DFT results

[r2SCAN+rVV10] clean Ru(10-10) slab, etch step HF(g) → F (on 1 Ru) + H (on 3 Ru) (HF breaking its H-F bond), surface area of 0.92 nm² per cell (remark: not checked against measurements; its electronic state is in doubt; r2SCAN+rVV10's magnetism here may be an artefact): transition-state energy (relative to the separated reactants) = -0.22 eV
[r2SCAN on r2SCAN+rVV10 geometries] amorphous SiOCN network in which 11% of the atoms are hydrogen (simulation cell Si40O40N18C10H14), reaction Si-O + H2S → Si-SH + H-O of one molecule with one Si-O bond, at one 1.68 Å bond picked for a low product, with the attacked Si bonded to 2 O, 1 N and 1 C, and the leaving O to 2 Si at an angle of 153° to the bond (remark: barely checked against measurements; the glass is a bond-switching model; probably about 0.2 eV too low, to judge by coupled cluster on molecules): transition-state energy (relative to the free gas and the empty glass) = 1.77 eV, activation barrier (from the molecule's lowest state beside the bond) = 2.08 eV